Q: What does HSE06 give for FeF4 in P2_1/c, monoclinic?
A: The calculated bandgap energy is 3.17 eV.

Task: estimate the HSE06 result for UCI in C2/m, monoclinic.
Answer: calculated bandgap energy 0.17 eV

Q: What does r2SCAN give for Mg4Ag5 in Immm?
A: The calculated bandgap energy is 0.00 eV.

Q: What does HSE06 give for CeReH9 in P63/mmc?
A: The calculated bandgap energy is 0.00 eV.

Q: What does HSE06 give for Rb2AsF8 in C2/m, monoclinic?
A: The calculated bandgap energy is 4.39 eV.

Q: What does r2SCAN+rVV10 give for SbH3F8 in P2_1, monoclinic?
A: The calculated bandgap energy is 5.54 eV.

Task: estimate the r2SCAN result for NiCoLa4 in P2_1/m, monoclinic.
Answer: calculated bandgap energy 0.00 eV

Q: What does HSE06 give for RbIBr3 in Pmmn, orthorhombic?
A: The calculated bandgap energy is 0.00 eV.